Simulation summary

ScPd2Ni in P4/mmm, neutral palladium on the nickel site, 32-atom supercell, referenced to the pure elements; DFT-HSE06 (remark: doubtful: it includes the strain energy of another functional's geometry); E_f: -1.41 eV
BaPd2PSb in I4/mmm, neutral palladium vacancy (next to 4 Sb), 30-atom supercell, referenced to the pure elements; PET-OMat-S (machine-learned potential); E_f: 1.13 eV
RuPt4Cu2Al in P4/mmm, neutral aluminum on the ruthenium site, 32-atom supercell, referenced to the pure elements; DFT-HSE06 (remark: doubtful: it includes the strain energy of another functional's geometry); E_f: -3.50 eV
Ba3HfFe2O9 in P-3m1, neutral O vacancy (next to 2 Fe), 30-atom cell, from the pure elements; DFT-PBEsol; E_f: 1.99 eV
RaSrBr4 in R-3m, neutral radium self-interstitial, 24-atom supercell, referenced to the pure elements; DFT-PBEsol; E_f: 1.75 eV
Ti3AgAl4 in P2/m, neutral titanium vacancy (next to 8 Al and 4 Ti), 32-atom supercell, referenced to the pure elements; BEEF-vdW (remark: doubtful: it includes the strain energy of another functional's geometry); E_f: 1.82 eV
InGa6P3As4 in P1, neutral gallium vacancy (site 6 of 6), 28-atom supercell, referenced to the pure elements; DFT-PBEsol; E_f: 3.52 eV
Sc3Pd12Sb in P4/mmm, neutral Pd vacancy (site 1 of 5), 32-atom cell, from the pure elements; DFT-r2SCAN; E_f: 1.90 eV
Si3Ge2Sn in I-4m2, neutral silicon vacancy (next to 2 Ge and 2 Si), 30-atom supercell, referenced to the pure elements; DFT-PBEsol (remark: doubtful: a label or description may not fit the structure that was computed); E_f: 0.83 eV
ScSbSe2Te in P1, neutral scandium vacancy (next to 3 Se and 3 Te), 40-atom supercell, referenced to the pure elements; r2SCAN+D3(BJ); E_f: 5.48 eV
TiSn4S9Se in P1, neutral Sn-on-S antisite (site 9 of 9), 30-atom cell, from the pure elements; HSE06+D3(BJ) (remark: doubtful: it includes the strain energy of another functional's geometry); E_f: 1.94 eV
Ta3W4 in I4/mmm, neutral tantalum vacancy (8-fold site), 35-atom supercell, Ta-rich conditions; DFT-PBEsol; E_f: 5.11 eV
Hf2CuZn6 in P-3m1, neutral zinc on the hafnium site, 27-atom supercell, referenced to the pure elements; DFT-PBEsol; E_f: 1.32 eV
SrAg6As2 in P4/mmm, neutral strontium vacancy, 36-atom supercell, referenced to the pure elements; SevenNet-0 (machine-learned potential); E_f: 3.20 eV
ordered Ga0.5Al0.5P in Pmm2, neutral aluminum on the gallium site (site 2 of 2), 48-atom supercell, referenced to the pure elements; MACE-MPA-0 (machine-learned potential); E_f: -0.39 eV
Ca2CoPtN in P4/mmm, neutral cobalt on the platinum site, 30-atom supercell, referenced to the pure elements; r2SCAN+rVV10 (remark: doubtful: it includes the strain energy of another functional's geometry); E_f: 1.71 eV
Cr4AuGaC2 in P-6m2, neutral carbon vacancy, 32-atom supercell, referenced to the pure elements; DFT-r2SCAN; E_f: 0.62 eV
Pb7S3Se3Te in Cm, neutral selenium vacancy (site 2 of 3), 42-atom supercell, referenced to the pure elements; DFT-PBEsol (remark: doubtful: it relaxed to a cell whose proportions differ from the given one's by over 8%); E_f: 2.24 eV
Sc3TiN4 in Cmmm, neutral titanium on the scandium site (site 1 of 2), 32-atom supercell, referenced to the pure elements; r2SCAN+rVV10; E_f: 0.82 eV
Zr3MoSi2 in Pmc21, neutral silicon vacancy (9-fold site), 24-atom supercell, referenced to the pure elements; r2SCAN+SOC (remark: doubtful: it includes the strain energy of another functional's geometry); E_f: 3.25 eV
Cd7S4Se2Te in R3m, neutral selenium vacancy (site 2 of 2), 42-atom supercell, referenced to the pure elements; DFT-PBEsol; E_f: 2.68 eV
HfGe3O8 in P2/m, neutral oxygen vacancy (site 2 of 4), 48-atom supercell, referenced to the pure elements; MACE-MPA-0 (machine-learned potential); E_f: 3.70 eV
Ba4Bi2O in P21/m, neutral H interstitial, 28-atom cell, from the pure elements; PBEsol+D3 (remark: doubtful: it includes the strain energy of another functional's geometry); E_f: 0.20 eV
Ga7P3Sb4 in Cm, neutral gallium vacancy (site 7 of 7), 42-atom supercell, referenced to the pure elements; SG4 (remark: doubtful: it includes the strain energy of another functional's geometry); E_f: 1.22 eV